Computed values

MACE-MPA-0 (machine-learned potential) gives monoclinic Al3 Ga2 In1 N6 in Cm, No. 8 an InGa5N6–InAl5N6 mixing energy (Cm endmembers as reference) of 0.313 meV atom⁻¹.